First-principles data

When Cl at the Σ9 (114)[1-10] symmetric tilt grain boundary in bcc W (interstitial, 4.69 solute atoms per nm²) is calculated with PBEsol+SOC + Landauer transport (remark: the same calculation in r2SCAN missed its lab check on pure metals' clean boundaries; the solute changed the boundary's structure; the functionals differ widely on the added resistance; may not be converged), the impurity-induced excess boundary resistance (resistance × area) is 0.11 fΩ m², the resistance–area product (RA) is 1.70 fΩ m², the mean reflection coefficient for electrons is 57.9 % and the Landauer conductance per unit area is 0.3397 ×10¹⁵ S/m².